Within r2SCAN meta-GGA, interstitial F in amorphous In-Zn oxide (In:Zn = 1:2) (mean over sites, Fermi level at the conduction band minimum, against ½F2) (remark: a learned potential made the glass; not checked against measurements) is found to have a formation energy of the defect in the -1 charge state of -2.94 eV.
the CHCHC adsorbate on Rh(211) was studied in r²SCAN+rVV10//rev-vdW-DF2 (remark: the same calculation in rev-vdW-DF2 missed its lab check; the slab's lower magnetic state isn't used), where its E_form using CH4 gas and H2 gas as references equals 2.59 eV.
Within HISS, vacant O site near the boundary between non-crystalline ZrO2 and non-crystalline Al2O3 (5.4 Å into the amorphous ZrO2 from interface 1, site bonded to 3 Zr, EF at the VBM of amorphous ZrO2, vs. O2 molecules) (remark: one site in one model; not checked against measurements) is found to have a formation energy, charge state +1 of 1.53 eV and a formation energy, charge state 0 of 6.12 eV.
Within HISS, interstitially incorporated H close to where an amorphous HfO2 film meets a single layer of MoS2 (0.3 Å into the monolayer MoS2 from interface 1, bonded to 1 O at charge +1, bonded to 1 Hf at charge -1, Fermi level at the VBM of monolayer MoS2, against H2 molecules) (remark: one site in one model; not checked against measurements) is found to have a formation energy, charge state +1 of -2.77 eV.
a +2 charged peroxide defect (self-trapped holes) in amorphous indium gallium zinc oxide (In:Ga:Zn = 5:1:6) (on atoms within a few Å of an O site at the top of the valence band, originally bonded to Ga at 1.88 Å, Zn at 2.00 Å, In at 2.15 Å, Zn at 2.17 Å, Fermi level at the conduction band minimum, against the perfect film) was studied in HSE06 hybrid DFT (remark: a learned potential made the glass; not checked against measurements, and a related check on crystals missed; one site in one model; includes a lasting rearrangement of the glass), where its formation energy of the defect in the +2 charge state equals 2.62 eV.
Within rev-vdW-DF2, Co(EtCp) adsorbed on Co(0001) (remark: this method missed its lab check) is found to have an E_f [reference phases: Co(s), CH4(g), H2(g)] of 6.11 eV.
Within RPBE//rev-vdW-DF2, CH3C(CH)O* on the Si-terminated RhSi(011) surface (MnP structure type, axes b < a < c) (remark: the same calculation in rev-vdW-DF2 missed its lab check) is found to have an energy of formation from CH4(g), H2O(g) and H2(g) of 3.14 eV.
Within HSE06 hybrid DFT, N on O's site in amorphous In-Ga-Zn oxide (In:Ga:Zn = 3:1:2) (at an O site originally bonded to In at 2.07 Å, In at 2.13 Å, In at 2.15 Å, Fermi level at the conduction band minimum, against ½N2 and ½O2) (remark: a learned potential made the glass; not checked against measurements, and a related check on crystals missed; one site in one model; includes a lasting rearrangement of the glass) is found to have a formation energy of the defect in the +1 charge state of 5.14 eV.
a water interstitial (H2O or 2 OH) in amorphous In-Ga-Zn oxide of atomic ratio In:Ga:Zn = 4:1:1 (at a site beside a void where it rests at charge 0 as two hydroxyls, with O bonded to In at 2.06 Å, In at 2.18 Å, and O bonded to Zn at 1.98 Å, In at 2.10 Å, Fermi level at the conduction band minimum, against water vapour) was studied in HISS (remark: a learned potential made the glass; not checked against measurements, and a related check on crystals missed; without dispersion; one site in one model; includes a lasting rearrangement of the glass), where its formation energy of the defect in the 0 charge state equals -2.32 eV.
fluorine interstitial (F_i) in amorphous In-Zn oxide with In:Zn = 1:5 (site of a threefold-coordinated fluoride anion at charge -1, F–Zn distances of 1.95, 2.04 and 2.10 Å, Fermi energy at the conduction band edge, with respect to ½F2) was studied in HSE06 hybrid DFT (remark: a learned potential made the glass; not checked against measurements; one site in one model), where its formation energy of the defect in the -1 charge state equals -2.59 eV.
Within r²SCAN+rVV10//rev-vdW-DF2, the RuH2 adsorbate on Ru(0001) (remark: the same calculation in rev-vdW-DF2 missed its lab check) is found to have a reaction energy for formation from Ru(s) and H2(g) of 0.30 eV.
atomic H adsorbed on Ni/Si-terminated NiSi(111) precovered with 5.2 H per nm² (slab cell with a surface area of 1.16 nm²) was studied in r²SCAN+rVV10//rev-vdW-DF2 (remark: the same calculation in rev-vdW-DF2 missed its lab check on clean surfaces; the layer rearranges into a higher form than its reference, and a lower one may exist; the search may have missed a lower arrangement of the layer), where its formation energy w.r.t. H2 gas equals -0.07 eV and its ΔE_ads relative to the clean surface (positive = weaker adsorption) equals 0.68 eV.